Compound & Space group & Functional & Energy span from the hole-doping limit to the electron-doping limit [eV] \\
\hline
RhTaO4 & Pnc2 & derived from HSE06, and from the study of doping limits (r²SCAN, against HSE06's band edges) & 0.75 \\
LiAgZn4Al2O8 & P21 & derived from HSE06, and from the study of doping limits (r²SCAN, against HSE06's band edges) & 0.69 \\
Li4CdGe2Te3Se4 & C2 & derived from HSE06, and from the study of doping limits (r²SCAN+rVV10, against HSE06's band edges) & 0.65 \\
MgGa3SnP5 & P1 & derived from HSE06, and from the study of doping limits (r²SCAN, against HSE06's band edges) & 0.59 \\